{"formula": "TiMoCN", "sg": "P6₃mc", "xc": "r2SCAN", "cell parameter a [Å]": 2.915, "cell length c [Å]": 11.13}
{"formula": "silver gallium telluride", "sg": "P4̄m2", "case": "magnesium at the silver position, 1 in every 8 substituted", "measured": "undoped AgGaTe2 (chalcopyrite, I-42d): band gap = 1.32 eV (300 K)", "xc": "HSE06", "calculated largest energy gap near the Fermi level [eV]": 0.438, "calculated occupied-unoccupied gap [eV]": 0.000}
{"formula": "HgTl4S2", "sg": "P-1", "case": "(100) surface, 7.8 Å film", "xc": "vdW-DF-C09", "remark": "doubtful: it includes the strain energy of another functional's geometry", "surface energy [J m-2]": 0.4}
{"formula": "ScAgSe₂", "sg": "P3̄m1", "xc": "PET-MAD-S 1.6+D3(BJ) (machine-learned potential)", "Hill-averaged shear modulus GH [GPa]": 24.64, "Young's modulus E in the Hill approximation [GPa]": 66.21, "c11 [GPa]": 116.4, "c12 [GPa]": 50.40, "c13 [GPa]": 46.99, "c33 [GPa]": 113.5}
{"formula": "MnFeAu₄Pd₃", "sg": "Cm", "xc": "AM05", "remark": "doubtful: it includes the strain energy of another functional's geometry", "E_f [eV per atom]": -0.1}
{"formula": "TiSnS2Se2", "sg": "P3m1", "case": "neutral Ti vacancy (site 2 of 2), 48-atom cell", "xc": "rVV10", "remark": "doubtful: the cell, or its vacuum, may be too small for this result", "calculated occupied-unoccupied gap [eV]": 0.000}
{"formula": "BaPbTaNbO₆", "sg": "I4/mmm", "xc": "LAK", "remark": "doubtful: it includes the strain energy of another functional's geometry", "E_f [eV per atom]": -2.7}
{"formula": "SrMgRh₄", "sg": "F4̄3m", "case": "neutral strontium vacancy, 24-atom host supercell", "xc": "HSE03", "density of states within about 0.4 eV of the Fermi energy [states/eV per atom]": 0.563}